Computed values

| crystal | space group | functional | remark | result |
|---|---|---|---|---|
| Sr2ZnRuO6 | P21/c | r²SCAN | - | nearest neighbours (Ru–O) 1.91 Å; nearest neighbours (Zn–O) 2.06 Å; nearest neighbours (Sr–O) 2.54 Å |
| NbRb2Se3 | P-1 | HSE | - | theoretical band gap 1.90 eV |
| Mn4ZnGaN2 | P-6m2 | r²SCAN | metallic, and in good metals electrons carry most of the heat | bulk over shear modulus 1.23; longitudinal sound speed 5.15 km/s; transverse sound speed 3.22 km/s; mean sound speed 3.55 km/s; Debye temperature 463 K; minimum lattice thermal conductivity 1.2 W/(m K) |
| O4Rb2SrZn2 | C2/m | r²SCAN | - | distance to the next valence band 0.02 eV |
| cordierite (Al4Mg2O18Si5) | - | r2SCAN shifted to the HSE06 gap | - | onset of direct absorption at 1 per μm 7.84 eV; theoretical onset above band gap 1.12 eV; onset of direct absorption at 10 per μm 8.57 eV; direct absorption at 589 nm 0.00 per μm; efficiency of an ideal solar cell 0.5 μm thick by direct absorption 0.0 % |
| lanthanum manganite | C2/c | HSE | - | theoretical gap of one spin 5.07 eV |
| Ca3Ga2Pt4 | C2/m | r²SCAN | - | reflectance (450 nm) 46 %; reflectance (550 nm) 49 %; reflectance (633 nm) 53 %; reflectance (650 nm) 55 % |
| MgNb3S6 | P6322 | r²SCAN | - | interband ε2 (3 eV) 10; interband ε2 (5 eV) 11 |
| Ca2Fe2GaLaO8 | Pm | r2SCAN+U | - | mean Bader basin volume (Ca) 11.6 Å³; mean Bader basin volume (La) 17.4 Å³; mean Bader basin volume (Fe) 8.6 Å³; mean Bader basin volume (Ga) 6.8 Å³; mean Bader basin volume (O) 13.3 Å³ |
| Rb2LiVSe4 | Fddd | HSE | - | theoretical band gap 2.07 eV |
| Cs3GeS3 | C2/m | r2SCAN+rVV10 | - | electron density of states mass 1.2 m_e; effective density of conduction states at 300 K 3.4e+19 per cm³; distance to the next conduction band 0.64 eV; hole mass 1.7 m_e; hole density of states mass 2.4 m_e; effective density of valence states at 300 K 9.3e+19 per cm³ |
| Co8MnS8 | Fm-3m | HSE | - | theoretical band gap 0.45 eV |
| CuFeMnTe3 | P21/m | r2SCAN+rVV10 | - | log moment slope with log volume 0.25; hydrostatic bulk modulus 23.5 GPa |
| BiCuSe2 | Pnma | r2SCAN + SOC | - | valence spin splitting 0.00 meV; valence spin splitting coefficient α 0.00 eV Å; conduction spin splitting 0.00 meV; conduction spin splitting coefficient α 0.00 eV Å |
| O5PdSrY2 | P4/mbm | r²SCAN | - | bulk over shear modulus 2.78; longitudinal sound speed 5.85 km/s; transverse sound speed 2.89 km/s; mean sound speed 3.24 km/s; Debye temperature 406 K; minimum lattice thermal conductivity 1.1 W/(m K) |
| eta-Fe3NNb3 | - | r²SCAN | - | elastic constant (C11) 389 GPa; elastic constant (C12) 132 GPa; elastic constant (C44) 108 GPa |
| Ge6N8Sr | Imm2 | r²SCAN | - | electron density of states mass 1.7 m_e; effective density of conduction states at 300 K 5.5e+19 per cm³; distance to the next conduction band 0.34 eV; hole mass 1.7 m_e; hole density of states mass 4.0 m_e; effective density of valence states at 300 K 2e+20 per cm³ |
| MoN3Ra | C2/m | r²SCAN | - | formation energy -0.63 eV/atom |
| VMo2 | Cmcm | r²SCAN | - | mean Bader charge (V) 0.69 e; mean Bader charge (Mo) -0.34 e |
| Zr4Rh3Pt | Pm | r²SCAN | - | elastic constant (C44) 66.2 GPa; elastic constant (C55) 40.3 GPa; elastic constant (C66) 52.1 GPa; elastic constant (C15) -0.7 GPa; elastic constant (C25) -0.6 GPa; elastic constant (C35) 1.2 GPa |
| S4Se2Ti3 | P3m1 | r2SCAN+rVV10 | - | interband onset 0.49 eV; sunlight absorbed by an opaque piece 59 %; daylight through a 10 nm film 42 %; width of hyperbolic range 0.00 eV; mean interband ε2 from 800 to 2500 nm 11 |
| V14WRu | Cmmm | r²SCAN | - | net magnetic moment 0.00 μB/atom |
| GeNb6Pt | Pm-3 | r²SCAN | - | electrons per atom (filled shells, Ge 4p) 2.9; band centre from the Fermi level (filled shells, Ge 4p) -3.69 eV |
| Pb3WO6 | P21/c | r2SCAN+rVV10 | - | formation energy -1.75 eV/atom |